Calculated properties

We ran r²SCAN molecular dynamics on one impact of a neutral 25 eV Kr atom on Mo(110), with half a layer of O in threefold hollows (2×1) (incident along the normal, on a line that passes 0.97 Å from Mo 0.1 Å below the top and 1.70 Å from Mo at the top, slab at 0 K) (remark: not checked against measurements; one trajectory, not a mean) and found that its kinetic energy of the reflected krypton atom is 2.67 eV, its final-to-initial energy ratio of scattered Kr is 10.7 %, its angle between the outgoing direction of the reflected Kr and the surface normal is 16 deg and its scattering angle θ of reflected krypton (from the direction of incidence) is 164 deg.

When an O atom (bonded to 2 Ga and 1 Zn; 3.71 Å from the defect) at interstitial H (charge -1; as H on metal; nearest metals Zn at 1.6 Å, In at 1.9 Å, Zn at 2.5 Å, Ga at 3.5 Å and Ga at 3.5 Å) in glassy InGaZnO4 is calculated with HSE06 on r²SCAN geometries (remark: such values missed their lab check; a learned potential made the glass; usually not the lowest form at this charge), the oxygen-17 quadrupolar coupling C_Q is -4.62 MHz.